[CCSD(T)//ωB97X-D3(BJ)] the gas-phase ion-pair formation e⁻ + C2H5Br → CH3CHBr⁺ + H⁻ + e⁻, parent molecule: bromoethane (remark: not checked against measurements): E_th (thermochemical, 0 K) = 11.25 eV
[B2GP-PLYP-D3(BJ)//ωB97X-D3(BJ)] the gas-phase dissociative ionization e⁻ + GeMe2(NH2) → GeMe2 + NH2⁺ + 2 e⁻ (remark: not checked against measurements; a structure keeps a stray imaginary mode): E_th (thermochemical, 0 K) = 13.63 eV
[PBE0-D3(BJ)//ωB97X-D3(BJ)] the gas-phase dissociative ionization e⁻ + GeF2(NH2)2 → GeF(NH2)2 + F⁺ + 2 e⁻ (remark: not checked against measurements): E_th (thermochemical, 0 K) = 22.82 eV
[PBE0-D3(BJ)//ωB97X-D3(BJ)] process RuH(PF3)4(g) + e⁻ → Ru(PF3)4(g) + H⁺(g) + 2e⁻ (remark: not checked against measurements): E_th (thermochemical, 0 K) = 16.37 eV